DFT results

Q: What does GGA-PBEsol give for Ti5/Rh(111) (lowest flat-lying form)?
A: The min. d(Ti–Ti), intracluster is 3.06 Å, the closest contact with a surface Rh atom is 2.16 Å, the net atomic charge summed over the cluster, Bader method is 4.63 e, the μ_spin(cluster), Hirshfeld is 0.0 μB and the energy to detach the cluster from the support with its shape held frozen (positive if bound) is 24.51 eV.

Q: What does r2SCAN+rVV10 give for a 5-atom Ti cluster on Ag(111) (lowest heaped or upright form)?
A: The min. d(Ti–Ti), intracluster is 2.47 Å, the closest contact with a surface Ag atom is 2.77 Å, the net atomic charge summed over the cluster, Bader method is 2.17 e, the μ_spin(cluster), Hirshfeld is 6.4 μB and the energy to detach the cluster from the support with its shape held frozen (positive if bound) is 7.54 eV.